First-principles data

DFT-r2SCAN predicts that C3Ca3Se [P-6m2] has an E_f of -0.82 eV per atom.

DFT-r2SCAN predicts that GaSb2Zr6 [P-62m] has an E_f of -0.75 eV per atom.

optB88-vdW predicts that D024 Pt3Ti (remark: doubtful: it includes the strain energy of another functional's geometry) has an E_f of -0.86 eV per atom.

DFT (LDA) gives CuTeSe [P213] (remark: doubtful: it includes the strain energy of another functional's geometry) an E_f of -0.03 eV per atom.